First-principles data

A surface Ru atom (bonded to H and 12 Ru; 2.1 Å below the adsorbate-free surface's top heavy atom; one of 3 alike) beside intact adsorbed AlH3(NMe3) on Ru(0001) fully covered with fcc-site H (adsorbate coverage of 0.99 per nm²) was studied in PBEsol ΔSCF on r2SCAN+rVV10 geometries (remark: its lab check passed, but had no case like this), where its binding energy of the Ru 3d5/2 photoemission line (zero at the Fermi level, calibrated using one measured line) equals 280.01 eV and its Ru 3d5/2 BE shift from the substrate signal equals 0.02 eV.